Calculated properties

DFT (r2SCAN) run on GaAs, defect pair of As-site N and a vacancy on the Ga sublattice (N_As–V_Ga), charge -1, C3v symmetry, local vibrational mode: the 2nd highest of 2 (remark: the ground state's spin is unsure; the cell may be too small) finished: share of the mode's kinetic energy (on the defect's N) = 0.54, share of the mode's kinetic energy (on a Ga 1.93 Å from the defect's N, the highest in share of 3 such) = 0.13, share of the mode's kinetic energy (on a Ga 1.93 Å from the defect's N, the 2nd highest in share of 3 such) = 0.13, share of the mode's kinetic energy (on a Ga 1.93 Å from the defect's N, the 3rd highest in share of 3 such) = 0.13, angle of the motion from a ⟨111⟩ direction (for the defect's N) = 0 degrees
r2SCAN+rVV10 run on amorphous Hf2Si2O5N2, reaction Si-O + H2 → Si-H + H-O of one molecule with one Si-O bond, at one 1.63 Å bond picked as typical, with the attacked Si bonded to 1 O and 3 N, and the leaving O to 2 Si at an angle of 132° to the bond, in the product (remark: a learned potential made the glass; the attacked bond doesn't fully break) finished: Bader charge of the attacked Si = 3.05 e, Bader charge of the leaving O = -1.58 e, Bader charge of the molecule's attacking H = -0.69 e, Bader charge of the transferred H = 0.67 e
hybrid DFT (HSE06) run on wurtzite-type GaN with magnesium substituted on 12.5% and tungsten on 4.17% of the cation sites, zero pressure, one Ga40Mg6W2N48 SQS (remark: not checked against measurements) finished: electromechanical coupling kt² = 2.3 %
ωB97X-D3(BJ) run on saddle point for the gas-phase Si(CH3)4 + N2H4 → Si(CH3)3(NHNH2) + CH4 protonolysis reaction, on the singlet surface finished: magnitude of the imaginary frequency = 760 cm-1, total Hirshfeld charge on the first reactant's atoms = -0.23 e
HISS run on GaN, defect pair of Ga-site Ca and Ga-site Cd (Ca_Ga–Cd_Ga), total magnetic moment 1 μB for q = +1 and 0 μB for q = 0 (remark: the spin is unsure; may be a broken-symmetry spin state; this method missed its lab check) finished: transition level above valence band (+1/0) = 0.26 eV, transition level below conduction band (+1/0) = 3.80 eV
HISS run on C interstitial near the SiO2/4H-SiC(1-100) interface, 0.6 Å into the amorphous SiO2 from interface 2, bonded to 1 C + 1 O at charge +2, bonded to 1 C + 2 Si at charge -2, Fermi level at the VBM of 4H-SiC, against graphite (remark: one site in one model; not checked against measurements) finished: formation energy (charge +2) = 0.28 eV, formation energy (charge +1) = 0.82 eV, formation energy (charge 0) = 2.76 eV, formation energy (charge -1) = 6.06 eV
DFT (r2SCAN) run on interstitial O in amorphous In-Ga-Zn oxide (In:Ga:Zn = 1:2:1), at a site where it rests at charge 0 as a peroxide ion, with O bonded to Ga at 1.93 Å, Zn at 1.99 Å, and O bonded to Ga at 1.84 Å (remark: a learned potential made the glass; not checked against measurements, and a related check on crystals missed; the RPA puts such levels lower in energy; one site in one model) finished: transition level below conduction band (0/-2) = 1.02 eV
harmonic transition-state theory on RPBE//rev-vdW-DF2 run on Rh(acac)3* ⟶ Rh(acac)2* + acac* over Rh(111) at a precoverage of 3.8 CO nm⁻², 1.57 nm² cell, acac: acetylacetonate (remark: DFT didn't follow the whole path; may be too fast, as any rise to the separated fragments isn't counted; the reactant is unbound in this method, so this means little) finished: log10 of the forward rate constant in s⁻¹ (200 °C) = 0.6, log10 of the forward rate constant in s⁻¹ (300 °C) = 2.9, log10 of the forward rate constant in s⁻¹ (400 °C) = 4.5
r2SCAN+rVV10 run on As2Se3 in C2/m, Ta interstitial (Ta_i) (remark: the spin is unsure; a lower state may be missing) finished: unpaired electrons (charge +4) = 1, unpaired electrons (charge -1) = 0.0, local moment on the Ta atom (charge +4, in its PAW sphere) = 0.42 μB
r2SCAN on HSE06 geometries run on diamond cubic Si in Fd-3m, Au on Si's site next to In on Si's site, charge +1, spin 1/2, about Cs symmetry, nucleus: Si with 3 Si at 2.33 to 2.35 Å and 1 In at 2.54 Å, 6.27 Å from the atom with the most spin finished: net spin on the atom (in its Voronoi cell) = 0.049 electrons
RPBE-D3//r2SCAN+rVV10 run on PH3 adsorbed on a free monolayer of MoSe2, coverage 0.66 per nm², intact (remark: not checked against measurements) finished: adsorption energy (negative if bound) = -0.21 eV
DFT (r2SCAN) run on MgZnO2 (Pmc21) with W on 12.5% of the Mg sites (2.6×10²¹ cm⁻³), ordered alloy, periodic array of neutral dopants, at the undoped r2SCAN lattice, no spin-orbit coupling (remark: not checked against measurements; the host is distorted throughout the cell) finished: magnetic moment per dopant = 2 μB, magnetic moment on W = 1.32 μB, magnetic moment on W's neighbors = 0.24 μB
a mean-field microkinetic model on RPBE//rev-vdW-DF2 (worse than guessing on published processes) run on Ir(C2H4)2(acac)/O2 thermal ALD process for Ir on Ir(211), doses: 10 Pa for 2 s then 100 Pa for 10 s, with 5 s purges, acac: acetylacetonate (remark: this model missed its lab check; every site acts as a step edge in the model; the model has no sink for the precursor's carbon, so any that stays limits growth; crowding rests on a rough rule; etching, with solid C favoured; that may be false, as this functional puts deposition too far uphill; etching may be this functional's error) finished: net Ir growth per cycle (100 °C) = -0.41 atoms/nm², net Ir growth per cycle (200 °C) = -7.8 atoms/nm²
DFT (r2SCAN) run on V_Al near the Al2O3/Al0.25Ga0.75N(0001) interface, 0.8 Å into the Al0.25Ga0.75N from interface 1, the Ga face, (0001), of Al0.25Ga0.75N against Al2O3, at a site bonded to 3 N + 1 O, Fermi level at the VBM of Al0.25Ga0.75N, against fcc Al (remark: one site in one model; a broken-symmetry spin state; not checked against measurements) finished: formation energy (charge 0) = 9.46 eV
DFT (r2SCAN) run on vanadium at the coincidence-lattice interface of molybdenum (110) with the oxygen-terminated (0001) face of α-quartz SiO2, solute coverage 1 atom per 1.19 nm², 17:6 coincidence cell, 4.7° rotation, SiO2 strained -0.9% and -4.3% (remark: this method missed its lab check; an idealized interface, with no sites tried inside the SiO2; the partner has distorted; the conductor would break within itself first; the fracture surfaces are metastable; the bare oxygen-rich face may have a lower form) finished: Rice-Wang change in the work of separation per solute atom (negative if embrittling) (solute on the Mo fracture surface) = 0.47 eV, change in the work of separation per area (solute on the Mo fracture surface) = 0.06 J/m²
r2SCAN+rVV10 run on WF6 adsorbed on bare TaC(100), coverage 0.78 per nm², intact finished: net Bader charge on the adsorbate = -1.39 e, work function change on adsorption = 1.42 eV
DFT (r2SCAN) run on amorphous InGaO_x (In/Ga = 1/2), O atom (bonded to 1 In and 2 Ga at 1.86 to 2.17 Å), pristine structure from quench run 7 (remark: such values missed their lab check; a learned potential made the glass) finished: quadrupole coupling C_Q of ¹⁷O = 4.49 MHz, field-gradient asymmetry η = 0.86
DFT (r2SCAN) run on Ni2Al3 in P-3m1, Al-site Sn (Sn_Al), energetically preferred site among the inequivalent ones finished: Bader charge of Sn = -0.11 e, magnetic moment of Sn = 0 μB, relaxation volume = 6.5 Å³, shortest Sn-Ni distance = 2.47 Å, shortest Sn-Al distance = 2.79 Å
RPBE on r2SCAN geometries run on Os in P6_3/mmc, Cu_Os at the (0001) I2 stacking fault (remark: not checked against measurements; the reference site may not be converged) finished: segregation energy (on the site nearest the fault plane, negative if bound) = -0.434 eV
HSE06-D3(BJ) on r2SCAN+rVV10 geometries run on one B atom on free-standing monolayer h-BN with a six-atom pore (one ring) whose 6 edge atoms are each terminated by one H, TS geometry for crossing the membrane (remark: bonds of the sheet break open; changing places with one of the sheet's atoms may be far easier) finished: net spin moment = 1 μB, calculated gap between the filled and empty levels at Γ (in a periodic sheet of 72 atoms) = 2.29 eV
r2SCAN ΔSCF run on a-InGaZnO (In:Ga:Zn = 1:3:6), O atom (neighbours Ga at 1.85 Å (which has 4 O), Zn at 2.01 Å (3 O), Zn at 2.07 Å (5 O), Ga at 2.13 Å (5 O); 2.76 Å from the defect) at an O vacancy (charge 0; the missing O was bonded to 1 Ga and 3 Zn; nearest metals Zn at 1.7 Å, Zn at 1.7 Å, Zn at 1.9 Å, Ga at 2.1 Å and Ga at 3.3 Å) (remark: not checked against measurements; a learned potential made the glass) finished: core-level O 1s binding-energy shift (relative to its element's mean in the defect-free film) = 0.05 eV
DFT (r2SCAN) run on 4H-SiC in P6_3mc, defect pair of Si-site Al and a vacancy on the C sublattice (Al_Si–V_C), 4H polytype, charge -2, Cs symmetry, local vibrational mode: the 2nd highest of 3, mostly of atoms other than the defect's Al, in a phonon gap (remark: its lab check passed, but had no case like this) finished: harmonic wavenumber = 674 cm-1
r2SCAN+rVV10 run on polar orthorhombic (Pca21) Hf0.25Zr0.75O2 with La on 6.25% of the cation sites and compensating vacancies on 1.56% of the O sites, zero pressure, one Zr23Hf7La2O63 SQS finished: volume per cation site = 34.37 Å³, mean polar displacement of the anions from their fluorite sites = 0.278 Å
rev-vdW-DF2 run on Co(CH2CHCH2)(CO)3 adsorbed on Si-terminated CoSi2(111) precovered with 6.1 CH2CHCH2 per nm², 1.49 nm² cell (remark: the surface itself rearranges) finished: net Bader charge on the adsorbate = -0.03 e, work function change on adsorption = 0.40 eV, highest harmonic wavenumber of the adsorbate = 3133 cm-1
hybrid DFT (HSE06) run on m-ZrO2, defect pair of O-site Cl and Zr-site Sr (Cl_O–Sr_Zr), charge -2, spin 1/2, on the O site with 3 Zr at a mean 2.09 Å, about C1 symmetry, nucleus: Sr with 6 O at 2.28 to 2.52 Å and 1 Cl at 2.74 Å, part of the defect, 3.64 Å from the atom with the most spin finished: quadrupole coupling eQVzz/h of ⁸⁷Sr = 56.5 MHz, field-gradient asymmetry η = 0.50, net spin on the atom (in its Voronoi cell) = 0.001 electrons, net d spin on the atom (in its PAW sphere) = 0.001 electrons
HSE06-D3(BJ)//r2SCAN+rVV10 with a ωB97M-V cluster correction run on (111)-oriented germanium in which every top surface atom carries one H atom, etch step (*Ge)GeH3 + HF(g) + H2O(g) → *GeH + GeH3F(g) + H2O(g) (HF breaking the last Ge-Ge back bond, with H2O as the proton's relay), 1.25 nm² supercell (remark: not checked against measurements) finished: co-adsorption energy of both molecules before reaction (negative if bound) = -0.64 eV, reaction energy (from the separated reactants to the separated products) = 0.16 eV, reaction energy (from the separated reactants to the adsorbed products, before desorption) = -0.41 eV, desorption energy of both gaseous products = 0.56 eV
ωB97M-V/C-PCM//B3LYP-D4 run on NH3-promoted aqueous-phase hydrolysis of the Si-N linkage in the Si(CH3)2(NH2)-NHSiH3 cluster representing SiCN, 3 added explicit waters, c(etchant) = 1 mol/L, along the associative path (remark: this method missed its lab check) finished: Gibbs energy of the reactant complex relative to the separated reactants (25 °C) = 32.3 kJ/mol, Gibbs energy of the first transition state relative to the separated reactants (Si-O forms and H transfer, 25 °C) = 102.4 kJ/mol, Gibbs energy of the intermediate relative to the separated reactants (adduct, 25 °C) = 21.7 kJ/mol, Gibbs energy of the second transition state relative to the separated reactants (Si-N breaks and 2 H transfers, 25 °C) = 67.4 kJ/mol, Gibbs energy of the product complex relative to the separated reactants (25 °C) = -1.9 kJ/mol
DFT (r2SCAN) run on Pt in Fm-3m, diffusion of interstitial Ar, kick-out ground state Ar_Pt, highest-energy saddle point of three-dimensional diffusion, 4 Pt nearest neighbours (remark: run without spin, though r2SCAN would give the crystal moments) finished: vibrational energy ħω of Ar in the fixed host (lower of two modes across the path) = 27 meV, vibrational energy ħω of Ar in the fixed host (higher of two modes across the path) = 43 meV
r2SCAN+rVV10 run on hexagonal wurtzite ZnO(0001) slab between the N-terminated (111) surfaces of two HfN electrodes shorted together, 8 cation layers, rock-salt HfN strained to match the film, abrupt interfaces, single domain, layers numbered along the polarization direction (remark: not checked against measurements; an electrode reconstructed) finished: density of states at the Fermi level in cation plane 7 = 0.0016 per eV per cation, density of states at the Fermi level in cation plane 8 = 0.0031 per eV per cation
HISS + one-dimensional multiphonon theory with HSE06 coupling run on cassiterite (SnO2), Sn-site Y (Y_Sn), total magnetic moment 1 μB for q = 0 and 0 μB for q = -1 (remark: other routes probably dominate; such values missed their lab check badly, and real capture can be far faster) finished: direct multiphonon capture cross-section at 300 K (electron capture at charge 0) = 8.2e-24 cm²
r2SCAN ΔSCF on r2SCAN+rVV10 geometries run on clean anatase TiO2(101) surface, C atom (in C5HF6O2; bonded to O and 2 C; one of 2 alike) of reacted hexafluoroacetylacetone (enol) (split into C5HF6O2 (on Ti) and H (on O)), coverage = 0.86/nm2 (remark: not checked against measurements; other products may be lower) finished: initial-state part of the C 1s shift (relative to C bonded to O and 2 C in gaseous Hhfac, a mean over 2 such atoms) = 0.06 eV
PBEsol ΔSCF on r2SCAN+rVV10 geometries run on pristine (001) facet of m-HfO2, F atom (bonded to C; F-C 1.32 Å; one of 2 alike) of intact adsorbed hexafluoroacetylacetone (enol), coverage = 0.95/nm2 (remark: not checked against measurements; the surface is metastable, as it has a lower form; at best metastable, as a reacted form is lower; a bond of the surface opens) finished: core-level F 1s binding-energy shift (relative to F bonded to C in gaseous Hhfac, a mean over 3 such atoms) = -0.31 eV